{"formula": "Te-substitutional P in freestanding ML GaTe", "xc": "dielectric-dependent range-separated hybrid r²SCAN", "preferred charge state when the Fermi level lies at the middle of the band gap [e]": -1, "maximum stable defect charge q_max [e]": 1, "lowest accessible stable charge state q [e]": -1}
{"formula": "Li adatom on free-standing monolayer 2H-WSe2", "xc": "dielectric-dependent range-separated hybrid r²SCAN", "remark": "a charge is only barely stable", "preferred charge state when the Fermi level lies at the middle of the band gap [e]": 1, "maximum stable defect charge q_max [e]": 1, "lowest accessible stable charge state q [e]": -1}
{"formula": "Si adatom on free-standing monolayer 2H-MoS2", "xc": "HSE06", "preferred charge state when the Fermi level lies at the middle of the band gap [e]": 1, "maximum stable defect charge q_max [e]": 2, "lowest accessible stable charge state q [e]": 0.00}
{"formula": "Ga-substitutional In in freestanding ML GaSe", "xc": "rev-vdW-DF2", "preferred charge state when the Fermi level lies at the middle of the band gap [e]": 0.00}
{"formula": "isolated Sb adatom on an unsupported hBN monolayer", "xc": "dielectric-dependent range-separated hybrid r²SCAN", "preferred charge state when the Fermi level lies at the middle of the band gap [e]": 0.00, "maximum stable defect charge q_max [e]": 1, "lowest accessible stable charge state q [e]": -1}
{"formula": "In adatom on free-standing monolayer 2H-MoSe2", "xc": "HSE06", "preferred charge state when the Fermi level lies at the middle of the band gap [e]": 1, "maximum stable defect charge q_max [e]": 1, "lowest accessible stable charge state q [e]": 0.00}
{"formula": "In on W's site in free-standing monolayer 2H-WS2", "xc": "r²SCAN+rVV10", "preferred charge state when the Fermi level lies at the middle of the band gap [e]": 0.00}
{"formula": "Pd-for-Te substitution in a freestanding 2H-phase MoTe2 monolayer", "xc": "r²SCAN+rVV10", "preferred charge state when the Fermi level lies at the middle of the band gap [e]": 0.00}
{"formula": "free-standing puckered SnS ML with Ge at one Sn site", "xc": "r²SCAN+rVV10", "preferred charge state when the Fermi level lies at the middle of the band gap [e]": 0.00}
{"formula": "a vacancy of Sb beside a vacancy of Sb in free-standing monolayer antimonene (buckled honeycomb)", "xc": "rev-vdW-DF2", "preferred charge state when the Fermi level lies at the middle of the band gap [e]": 0.00}
{"formula": "adatom of H on free-standing puckered monolayer GeS", "xc": "dielectric-dependent range-separated hybrid r²SCAN", "preferred charge state when the Fermi level lies at the middle of the band gap [e]": 1, "maximum stable defect charge q_max [e]": 1, "lowest accessible stable charge state q [e]": -1}
{"formula": "free-standing puckered SnSe ML with Bi at one Se site", "xc": "r²SCAN+rVV10", "preferred charge state when the Fermi level lies at the middle of the band gap [e]": -1}